Computed values

Task: estimate the r2SCAN+U result for Co₃O(PO₄)₂(OH) (P1).
Answer: calculated bandgap 1.67 eV

Task: estimate the PBE result for AlV(BO₃)₂ (R3̄).
Answer: net spin moment 0.20 Bohr magnetons per atom

Task: estimate the r2SCAN+U result for Cs6Co4O11 (C2/m).
Answer: calculated bandgap 1.61 eV

Q: What does HSEsol give for La₂BrCl₂ (C2/m)?
A: The calculated smallest valence-to-conduction band separation at the same k-point is 0.83 eV and the crystal density is 4.34 g/cm^3.

Task: estimate the r2SCAN+U result for Sr3CrO5 (P63mc) (remark: the magnetic order is undecided).
Answer: net spin moment 0.22 Bohr magnetons per atom

Q: What does r2SCAN give for Na₃(HSO₄)(SO₄)·2H₂O (P1)?
A: The average volume per atom is 10.8 Å³ per atom.

Q: What does PBE give for CdF₃ (Im3̄)?
A: The crystal density is 3.77 g/cm^3, the ΔE vs. competing phases is 116 meV/atom, the E_coh per atom is 2.57 eV per atom and the D(EF) is 0.41 per eV per atom.

Q: What does HSE06 give for BaAu₂SiS₄ (I222)?
A: The net spin moment is 0.00 Bohr magnetons per atom.

Task: estimate the PBE result for Li₂Os₃B₂ (Pbam).
Answer: bulk modulus 201 GPa

Task: estimate the r2SCAN result for KEuSi₂O₆ (P4/mmm).
Answer: calculated bandgap 0.29 eV

Task: estimate the r2SCAN+rVV10 result for BiZnO2Cl (P4mm).
Answer: average volume per atom 17.6 Å³ per atom

Task: estimate the r2SCAN result for NiPdAs (P-62m).
Answer: net spin moment 0.00 Bohr magnetons per atom

Task: estimate the r2SCAN result for Cu₂WO₄ (Fmm2).
Answer: clamped-ion permittivity ε∞ computed with the r2SCAN functional 7.60

Task: estimate the r2SCAN result for YHg (Pm3̄m).
Answer: crystal density 9.45 g/cm^3, ΔE vs. competing phases -50 meV/atom, E_coh per atom 2.88 eV per atom and D(EF) 0.67 per eV per atom

Q: What does r2SCAN give for ordered In₀.₅Ga₀.₅Te (P6̄m2)?
A: The net spin moment is 0.00 Bohr magnetons per atom.

Q: What does PBE give for RuRh₄Ga₅ (C2/m)?
A: The formation energy is -0.62 eV per atom.

Q: What does PBE give for Cs₂FeF₆ (I4/mmm)?
A: The crystal density is 3.80 g/cm^3 and the E_coh per atom is 3.96 eV per atom.

Q: What does r2SCAN give for Cs2CaThO4 (P2/m)?
A: The average volume per atom is 19.9 Å³ per atom.

Q: What does r2SCAN+rVV10 give for BaFe₂S₃ (Cmcm)?
A: The crystal density is 4.37 g/cm^3 and the E_coh per atom is 4.79 eV per atom.

Q: What does r2SCAN+U give for Ca5Mn2O7 (Immm)?
A: The average volume per atom is 12.9 Å³ per atom.

Task: estimate the r2SCANh result for Li4PbO4 (P-43m).
Answer: net spin moment 0.00 Bohr magnetons per atom

Q: What does r2SCAN give for CsFeO₂ (P6₃mc) (element: Fe)?
A: The ⁵⁷Fe IS range over all sites is 0.02 mm/s and the iron-57 quadrupolar splitting (QS) is 0.37 mm/s.

Task: estimate the r2SCAN result for La₂CuSnO₆ (P2₁/c).
Answer: crystal density 7.03 g/cm^3, ΔE vs. competing phases 21 meV/atom and E_coh per atom 5.81 eV per atom

Task: estimate the r2SCAN+U result for NiScF₆ (C2).
Answer: calculated bandgap 1.21 eV